r²SCAN with HSE06's shift run on amorphous Ti73Nb18Si9 oxide (remark: a learned potential made the glass) finished: calculated Tauc optical gap = 4.08 eV, RI at 633 nm = 2.290
r²SCAN with HSE06's shift run on Ge19Se54S27 glass (remark: a learned potential made the glass; this method failed a lab check: Tauc gap, between like materials) finished: calculated Tauc optical gap = 1.97 eV
HSE run on amorphous Si65Ta35 oxide (remark: a learned potential made the glass) finished: calculated energy gap including band tails = 5.30 eV
r²SCAN+rVV10 run on amorphous In52Zn25Ga13W10 oxide (remark: a learned potential made the glass) finished: material density = 6.548 g cm⁻³, E-modulus = 93.0 GPa, ⟨CN_cation⟩ = 5.13, mean bond distance = 2.059 Å, E_form = -1.84 eV/atom